rhombohedral CaAl2SnO6 in No. 148 by DFT (PBEsol) -> bulk modulus 121 GPa
HfTiGe2Si2 in F222 by DFT (PBEsol) -> bulk modulus 138 GPa
In2GaTe3 in P-3m1 by DFT (PBE) -> bulk modulus 39 GPa
tetragonal HfTiTa2O8 in No. 139 by MACE-MPA-0 (machine-learned potential) -> bulk modulus 260 GPa
monoclinic Pb2Si4C5Ge in No. 8 by PET-OMat-S (machine-learned potential) -> bulk modulus 130 GPa
tetragonal MgZn4S5 in No. 82 by MACE-MPA-0 (machine-learned potential) -> bulk modulus 68 GPa
trigonal V2NbB2C in No. 164 by MACE-MPA-0 (machine-learned potential) -> bulk modulus 282 GPa
TiRuO4 in P-421m by MACE-MPA-0 (machine-learned potential) -> bulk modulus 210 GPa
monoclinic In2GeSiO7 in No. 8 by SevenNet-0 (machine-learned potential) -> bulk modulus 134 GPa
rhombohedral NaSc3HgSbAs3 in No. 160 by PET-OMat-S (machine-learned potential) -> bulk modulus 43 GPa
zincblende SiGe in No. 216 by PET-MAD-S 1.6 (machine-learned potential) -> bulk modulus 78 GPa
AlIn2GaO6 in R3 by SevenNet-l3i5 (machine-learned potential) -> bulk modulus 162 GPa